Simulation summary

At the mBEEF level, In2Al2PAs3 (Cmm2) (+1.5% biaxial strain in the (001) plane) shows an energy relative to the unstrained cell of 4.797 meV/atom and a mean in-plane stress, positive in tension of 1.623 GPa. At the DFT-r2SCAN level, A15 Nb3Sn (Pm-3n) (-1% biaxial strain in the (110) plane) shows an energy relative to the unstrained cell of 0.369 meV/atom and a mean in-plane stress, positive in tension of -1.444 GPa. At the MACE-MPA-0 (machine-learned potential) level, Cu2CdGeSe2Te2 (C2) (biaxially strained by -0.8% in the (010) plane) shows an energy relative to the unstrained cell of 0.504 meV/atom and a mean in-plane stress, positive in tension of -0.378 GPa. At the WC level, chalcopyrite AgAlSe2 (I-42d) (-0.5% uniaxial strain along [001]) shows an energy relative to the unstrained cell of 0.056 meV/atom and a uniaxial stress, positive in tension of -0.146 GPa.